{"formula": "Pd₆CuSe₂", "sg": "Fmmm, orthorhombic", "xc": "r²SCAN", "perceptual lightness L*": 80, "CIELAB a* (+ red, − green)": -2, "b*": 5, "C*": 5}
{"formula": "Sr3CrSb2O9", "sg": "P-3m1", "xc": "r²SCAN+U", "rigidity modulus [GPa]": 95.2, "modulus of elasticity in tension [GPa]": 238, "transverse contraction ratio": 0.25, "mass density [g/cc]": 5.98, "bulk modulus under hydrostatic loading [GPa]": 160, "universal anisotropy": 0.05}
{"formula": "LaMnGeO₅", "sg": "P1̄, triclinic", "xc": "r²SCAN+U", "magnitude of C_Q(Ge) [MHz]": 18.8, "position of the highest-frequency peak in the germanium NQR spectrum [MHz]": 2.91}
{"formula": "KMnP4O12", "sg": "C2/m", "xc": "r²SCAN+U", "remark": "elastically unstable", "stiffness coefficient c11 [GPa]": 106, "stiffness coefficient c12 [GPa]": 9.6, "stiffness coefficient c13 [GPa]": 29.3, "stiffness coefficient c22 [GPa]": 101, "stiffness coefficient c23 [GPa]": 27.4, "stiffness coefficient c33 [GPa]": 74.6}
{"formula": "AmI₃O₉", "sg": "P2₁/c, monoclinic", "xc": "HSE06", "computed band gap E_g [eV]": 3.35}
{"formula": "C₉H₁₄N₂O₇", "sg": "P2₁, monoclinic", "xc": "r²SCAN+SOC", "hole-band spin splitting [meV]": 0.00, "energy separation of the spin-split conduction bands [meV]": 0.00}
{"formula": "CuScF5", "sg": "C2/c", "xc": "r²SCAN", "stiffness coefficient c44 [GPa]": 39.5, "stiffness coefficient c55 [GPa]": 71.0, "stiffness coefficient c66 [GPa]": 24.2, "stiffness coefficient c15 [GPa]": 71.4, "stiffness coefficient c25 [GPa]": -23.8, "stiffness coefficient c35 [GPa]": -12.6}
{"formula": "Ca₂Ni₄GeP₃", "sg": "P4̄m2, tetragonal", "xc": "r²SCAN", "per-atom electron population of the occupied Ni(3d) states": 8.9, "mean energy of the filled nickel 3d states measured from the Fermi level [eV]": -2.30, "per-atom electron population of the occupied Ge(4s) states": 1.6, "mean energy of the filled germanium 4s states measured from the Fermi level [eV]": -9.09, "per-atom electron population of the occupied Ge(4p) states": 3.1, "mean energy of the filled germanium 4p states measured from the Fermi level [eV]": -3.97}
{"formula": "Pd₂CuSn", "sg": "Pmma, orthorhombic", "xc": "r²SCAN", "mean net atomic charge of Pd from Bader analysis [e]": -0.39, "mean net atomic charge of Cu from Bader analysis [e]": 0.10, "mean net atomic charge of Sn from Bader analysis [e]": 0.69}
{"formula": "Pu₃HfO₇", "sg": "Cmcm, orthorhombic", "xc": "r²SCAN", "closest Hf–O contact distance [angstrom]": 2.07, "closest Pu–O contact distance [angstrom]": 2.24}
{"formula": "VFeZn", "sg": "P3m1, trigonal", "xc": "r²SCAN", "wavelength at the reflectance minimum [nm]": 740, "dip reflectance [%]": 54}
{"formula": "La₄RuPd₂", "sg": "C2/m, monoclinic", "xc": "r²SCAN", "plasma energy [eV]": 3.06, "root-mean-square Fermi velocity [×10⁵ m/s]": 3.97, "ρ_0λ product [×10⁻¹⁶ Ω m²]": 21.8, "min. plasma freq. [eV]": 2.83, "maximum Drude plasma frequency [eV]": 3.29, "product of resistivity and electron mean free path along the most favourable axis [×10⁻¹⁶ Ω m²]": 19.1}
{"formula": "Rb₂NaNpS₄", "sg": "P2/m, monoclinic", "xc": "r²SCAN+rVV10", "b-axis hole effective mass [mₑ]": 1.2}
{"formula": "Cs₂NaTiF₆", "sg": "C2/m, monoclinic", "xc": "r²SCAN+U", "per-atom electron population of the occupied Cs(5p) states": 5.9, "occupied Cs 5p band center relative to the valence band maximum [eV]": -8.67, "per-atom electron population of the occupied Ti(3d) states": 2.0, "occupied Ti 3d band center relative to the valence band maximum [eV]": -3.65, "per-atom electron population of the occupied F(2p) states": 5.7, "occupied F 2p band center relative to the valence band maximum [eV]": -5.46}
{"formula": "Mg₃Ni", "sg": "Pnma, orthorhombic", "xc": "r²SCAN", "computed band gap E_g [eV]": 0.00}
{"formula": "TlNiTeO₆", "sg": "P4₂nm, tetragonal", "xc": "r²SCAN+U shifted to the HSE06 gap", "long-wavelength refractive index": 3.23, "high-frequency dielectric constant": 10.4, "refractive index at a wavelength of 589 nm": 1.73, "long-wavelength Δn": 0.517, "double refraction for 589 nm light": 0.691, "E_onset (direct absorption, α = 1/μm) [eV]": 1.24}